We ran r2SCAN meta-GGA on hafnium zirconium palladium nitride (HfZrPdN) in Cmcm, orthorhombic and found that its formation energy is -1.3 eV/atom.
We ran r2SCAN meta-GGA on calcium platinum silicide (CaPtSi3) in Cmmm, orthorhombic and found that its formation energy is -0.6 eV/atom.
When AsPPd in P-1, triclinic is calculated with r2SCAN+rVV10, the formation energy is -0.4 eV/atom.
We ran r2SCAN meta-GGA on titanium cobalt silicide (Ti2Co3Si) in R-3m, rhombohedral and found that its formation energy is -0.5 eV/atom.
We ran optB86b-vdW on CaBiI in P4/nmm and found that its formation energy is -1.1 eV/atom.
We ran r2SCAN meta-GGA on radium palladium hydride (Ra2PdH4) in Cmc2_1, orthorhombic and found that its formation energy is -0.5 eV/atom.
When thallium nickel sulfide (TlNi2S3) in R-3m, rhombohedral is calculated with r2SCAN meta-GGA, the formation energy is -0.5 eV/atom.
We ran DFT (PBEsol) on niobium telluride (Nb3Te4) in Pm-3m, cubic and found that its formation energy is 0.1 eV/atom.
When bismuth tantalum sulfide (BiTaS2) in P6_3/mmc, hexagonal is calculated with r2SCAN+rVV10, the formation energy is -0.9 eV/atom.
We ran r2SCAN+rVV10 on Br2Cs3I4La in P4_2/m, tetragonal and found that its formation energy is -1.9 eV/atom.
We ran r2SCAN+rVV10 on LiIn2Te3I in Cm and found that its formation energy is -0.7 eV/atom.
We ran r2SCAN meta-GGA on rubidium scandium indium oxide (Rb2ScInO4) in I-4, tetragonal and found that its formation energy is -2.3 eV/atom.